DFT results

| compound | symmetry | system | functional | result |
|---|---|---|---|---|
| LaFeC2 | Amm2, No. 38 | - | r²SCAN | largest site-resolved magnetic moment 1.98 μ_B; saturation magnetization 0.00 T; modulus of the electron spin polarization P(EF) 0.00 %; energetic preference for ferromagnetism over the lowest-lying alternative ordering -115.7 meV per magnetic atom |
| BaYMn4P4 | P4/mmm, No. 123 | - | r²SCAN | net spin moment 0.00 μ_B/atom |
| CaPtGe2 | Immm | (103) surface | r²SCAN | surface energy σ 0.87 J m⁻² |
| La3Au3Bi4 | I-43d, No. 220 | - | HSE06 | calculated band-gap energy 0.73 eV |